[RPBE//r2SCAN+rVV10] α-cristobalite SiO2(101) with a single-silanol density of 4.9 × 10^14 cm⁻², etch step (*O)3SiF + FNO(g) → (*O)2SiF2 + *ONO (FNO breaking the Si-O back bond), surface area of 1.63 nm² per cell (remark: r2SCAN+rVV10 missed its lab check on barriers; a lower path may exist): E_a from the adsorbed state = 1.34 eV, energy of the TS referenced to the separated reactants = 1.21 eV, E_a,rev = 0.04 eV